Computed values

PBE gives HfTi4N5 [I4/m, No. 87] (remark: without LO-TO splitting) a top zone-centre optical mode of 602 cm^-1.

HSEsol predicts that Pd2TeSeS2 [Pc] (remark: doubtful: it includes the strain energy of another functional's geometry) has an enthalpy of mixing ΔH_mix from the Pca21 end members PdSeS and PdTeS of -7.425 meV/atom.

PET-OMat-S (machine-learned potential) gives PbSi2Ge2C5 [R3m, No. 160] a formation enthalpy of 0.48 eV/atom.

PBEsol predicts that Ni4GeSi [Pmn21] has a lattice parameter along the a axis of 3.735 Å, a length of lattice vector b of 5.006 Å, a c lattice constant of 7.095 Å, a mass per unit volume of 8.397 g cm⁻³, a mean distance to the closest neighbouring atom of 2.324 Å and a shortest nearest-neighbor distance of 2.299 Å.

SCAN gives the neutral silver vacancy in scheelite-type AgReO4 (supercell size: 48 atoms) a total spin magnetic moment of the cell of 1 μ_B and a maximum site-projected spin moment of 0.119 μ_B.

r2SCAN gives HfTe2 [P-3m1, No. 164] (remark: doubtful: it includes the strain energy of another functional's geometry) a formation enthalpy of -0.96 eV/atom.

revPBE predicts that the (110) surface of Fe2CoPd [P4/mmm] (7.6 Å film) (remark: doubtful) has a spin polarization near the Fermi level of -54.96 %.

PBE gives a 2D form of MnPSeS2 (remark: not the ground state) a theoretical band-gap energy of 0.00 eV.

PBE gives a CaAl2Ge2(10-11) slab [P-3m1, No. 164] (6.5 Å thick film) a CBM depth below vacuum of 4.11 eV.

PBEsol gives a neutral Tl-on-Te antisite in Cu2TlTe2 [I4/mmm] (25-atom cell) a density of states within about 0.4 eV of the Fermi energy of 0.389 states/eV per atom.

PBE gives TiPd2Zn [P4/mmm] a density of states within about 0.2 eV of the Fermi energy of 0.916 states/eV per atom and a mean magnitude of the group velocity on the Fermi surface of 2.714 10⁵ m/s.

r2SCAN predicts that the neutral magnesium vacancy (site 2 of 2) in Mg3CdF8 [P2/m, No. 10] (24-atom host supercell, chemical potentials taken from the elemental phases) has a formation energy of 14.03 eV.